First-principles data

In-Ga-Zn oxide (amorphous, 4:1:1 metal atomic ratio), O atom (bonded to 1 In and 2 Zn; to 2 In and 1 Zn without the defect; 2.90 Å from the defect) at an O vacancy holding two H (charge 0; as two H on metals; the missing O was bonded to 3 In and 1 Zn; nearest metals In at 2.1 Å, In at 2.1 Å, In at 2.1 Å, In at 3.3 Å and In at 3.8 Å) | DFT-r2SCAN (remark: not checked against measurements; a learned potential made the glass; includes a lasting rearrangement of the glass; with the core hole its sign may differ) | O 1s binding energy shift in the initial-state approximation, relative to the O mean in the pristine film: -0.41 eV | initial-state chemical shift of the O 1s XPS binding energy from the same atom's defect-free value: 0.04 eV